Simulation summary

Crystal; Space group; Functional; Remark; Mixing energy relative to SnSi2 and SnGe2 in the C2/m structure [meV/atom]
SnSiGe; Cm; RPBE; doubtful: it includes the strain energy of another functional's geometry; 16.77
Sn2SiGe3; Cm; r²SCAN; -; 6.102